We ran CHGNet 0.3.0 (machine-learned potential) on Al7ScN8 (space group No. 156) and found that its cell volume per atom is 11.1 Å^3/atom. We ran PET-OMat-S (machine-learned potential) on IrCoNi2Si8 (space group P4mm) (remark: without LO-TO splitting) and found that its highest-frequency Γ mode without LO–TO splitting is 391 cm⁻¹. When BiSb3Te6 (space group No. 160) is calculated with r2SCAN+D3(BJ) (remark: doubtful: it includes the strain energy of another functional's geometry), the E_form is -0.16 eV/atom. We ran GFN1-xTB (tight binding) on Al7GaAs8 (space group No. 12) (-2.25% strain applied along the [100] axis) (remark: doubtful: it relaxed to a cell whose proportions differ from the given one's by over 8%) and found that its cell volume per atom is 16.9 Å^3/atom. We ran PET-OMat-S (machine-learned potential) on MnCoPt6 (space group P4mm) (+1.5% uniaxial strain along [100]) and found that its cell volume per atom is 14.9 Å^3/atom. When potassium aurate (space group No. 63) (under uniaxial strain of +2% in the [001] direction, other dimensions fixed) is calculated with DFT-PBE (remark: doubtful), the hole conductivity effective mass (directional harmonic mean) is 2.240 m₀ and the E_strain is 4.009 meV per atom. We ran mBJ on Zn3HgTe4 (space group No. 38) and found that its theoretical electronic band gap is 1.44 eV. When SnGe (space group No. 186) is calculated with DFT-PBE, the cell volume per atom is 30.0 Å^3/atom. We ran DFT-PBEsol on Sr2SnZrO6 (space group Fm-3m) and found that its E_form is -2.84 eV/atom. We ran HSE06@PBE on AlInN2 (space group No. 8) (+0.8% equibiaxial strain in (001)) and found that its theoretical minimum direct energy gap is 2.212 eV. Experimentally, Al0.5In0.5N (alloy, wurtzite, P63mc) has an optical gap of 2.56 eV (film, sputtered on sapphire, degenerate n-type 10^20-10^21 cm-3, Burstein-Moss shifted). When Al3In4ScN8 (space group No. 6) (lattice parameters set to ScGa4Al3N8 values) is calculated with DFT (r2SCAN), the m_e* is 0.28 m₀. We ran MACE-MPA-0 (machine-learned potential) on NbGeO4 (space group No. 13) and found that its frequency of the lowest Γ-point optical mode (negative values denote imaginary frequencies) is -69.50 cm⁻¹. When arsenic telluride (space group No. 12) (-0.8% strain applied along the [100] axis) is calculated with HSE06@PBE, the theoretical electronic band gap is 0.45 eV. In the lab, unstrained As2Te3 (C2/m) shows a band gap of 1.0 eV (298 K). We ran DFT-PBE on In2GeSiO7 (space group No. 8) (+1.2% equibiaxial strain in (010)) (remark: doubtful) and found that its hole conductivity effective mass (directional harmonic mean) is 2.696 m₀. When ZnHgCdTe3 (space group No. 156) is calculated with Stillinger-Weber (force field) (remark: without LO-TO splitting), the highest-frequency Γ mode without LO–TO splitting is 263 cm⁻¹. We ran DFT-PBEsol on a nanosheet of WSSe (biaxially strained in plane by +1.6%) and found that its hole conductivity effective mass (directional harmonic mean) is 2.184 m₀, its E_strain is 7.614 meV per atom and its mean in-plane 2D stress (positive = tensile) is 2.476 N/m. When Zn7S4Se3 (space group No. 160) is calculated with PET-OMat-S (machine-learned potential) (remark: without LO-TO splitting), the highest-frequency Γ mode without LO–TO splitting is 319 cm⁻¹. When Tl3AsSe2S (space group Cm) is calculated with DFT-PBEsol, the hole conductivity effective mass (directional harmonic mean) is 0.291 m₀. We ran DFT-PBEsol on Nb4AsP3 (space group No. 25) (-1.5% strain applied along the [010] axis) and found that its length of lattice vector a is 3.355 Å, its unit cell dimension b is 3.307 Å, its c-axis lattice parameter is 11.44 Å, its crystallographic density D_x is 7.061 g/cm³, its mean nearest-neighbor separation is 2.525 Å and its d_min(P–first shell) is 2.513 Å. When CdPbCl4 (space group No. 123) is calculated with DFT (LDA), the frequency of the lowest Γ-point optical mode (negative values denote imaginary frequencies) is -72.70 cm⁻¹. We ran DFT (r2SCAN) on Nb2TaC3 (space group No. 12) (C2/m configuration, 44% heteroatomic pairs) and found that its cell volume per atom is 11.2 Å^3/atom. When VHfN2 (space group No. 187) is calculated with DFT-PBE, the crystallographic density D_x is 10.39 g/cm³, the mean nearest-neighbor separation is 2.152 Å, the length of lattice vector a is 2.976 Å, the c-axis lattice parameter is 5.366 Å and the average of the 6 shortest interatomic distances from the V site is 2.123 Å. We ran vdW-DF-cx on Ru2IrNiSi8 (space group R3m) and found that its DOS near E_F (about ±0.4 eV) is 0.392 states/eV per atom. When Co2CuGe2 (space group No. 51) is calculated with DFT-PBE, the total magnetic moment per atom is 0.13 μ_B/atom.